With vdW-DF2, we obtain for the (100) surface of V7Ru (I4/mmm) (10.5 Å film) a DOS within ~0.2 eV of EF of 1.138 states/eV per atom.
Calculations on a (11-20) slab of ordered Ba0.5Ca0.5ZnGe (P-3m1) (film 6.5 angstroms in thickness) with PBEsol (remark: doubtful: the average over energy may be far from the value at the Fermi level itself, and can even change the other way) yield a DOS within ~0.2 eV of EF of 0.410 states/eV per atom.
With PBEsol, we obtain for a (110) slab of ZnRuZr2 (P4/mmm) (film 6.9 angstroms in thickness) a DOS within ~0.2 eV of EF of 0.742 states/eV per atom.
Calculations on WNbB (Cmcm) with MGGAC yield a DOS within ~0.2 eV of EF of 0.302 states/eV per atom.
Calculations on Hf5Te4 (I4/m) with SOGGA yield a DOS within ~0.2 eV of EF of 0.579 states/eV per atom.
Calculations on a (001) slab of Pt8Ge (I4/mmm) (film 5.9 angstroms in thickness) with SCAN+rVV10 yield a DOS within ~0.2 eV of EF of 1.098 states/eV per atom.
Calculations on a slab model of the (001) surface of Au2Ni4Si7 (around 8 angstroms thick, outermost nickel swapped out for platinum) with TM yield a DOS within ~0.2 eV of EF of 0.384 states/eV per atom.
Calculations on Lu2MgGe2 (P4/mbm) with BEEF-vdW yield a DOS within ~0.2 eV of EF of 0.265 states/eV per atom.
With rev-vdW-DF2, we obtain for a (100) slab of Cu3Pt (I4/mmm) (film 9.3 angstroms in thickness) (remark: doubtful) a DOS within ~0.2 eV of EF of 0.309 states/eV per atom.
Calculations on MgTi2Mo (P4/mmm) with optPBE-vdW yield a DOS within ~0.2 eV of EF of 1.100 states/eV per atom, an average Fermi velocity of 2.509 10⁵ m/s, a Hill shear modulus of 29.84 GPa, a Hill-averaged Young's modulus of 80.77 GPa, an elastic stiffness c11 of 188.4 GPa and an elastic stiffness c12 of 83.15 GPa.
With r2SCAN+SOC, we obtain for a (0001) slab of Bi6AuPd3Sb2 (R-3) (film 11.9 angstroms in thickness) a DOS within ~0.2 eV of EF of 0.470 states/eV per atom.
Calculations on a (10-11) slab of Zn2Pt3Ti2 (R-3m) (film 11.2 angstroms in thickness) with HSE06 yield a DOS within ~0.2 eV of EF of 0.403 states/eV per atom.
With BEEF-vdW, we obtain for a (010) film of IrCo (about 8 Å thick ({0001} on the underlying hexagonal axes), with Pt for the outermost Co) a DOS within ~0.2 eV of EF of 1.254 states/eV per atom, an electron spin polarization in an energy window around EF of -0.50 % and a maximum site-projected spin moment of 1.433 μ_B.
With r²SCAN, we obtain for YZr3C2S2 (P3m1) a DOS within ~0.2 eV of EF of 0.354 states/eV per atom.
With r2SCAN+SOC, we obtain for a (11-20) slab of Sn2HfSc3C2 (P3m1) (film 8.3 angstroms in thickness) a DOS within ~0.2 eV of EF of 0.370 states/eV per atom.
Calculations on a (100) slab of Fe4YbGe2 (P42/mnm) (film 3.5 angstroms in thickness) with rMS-RPBEl (remark: 4f moments left out) yield a DOS within ~0.2 eV of EF of 0.601 states/eV per atom, an electron spin polarization in an energy window around EF of -9.46 % and a maximum site-projected spin moment of 2.688 μ_B.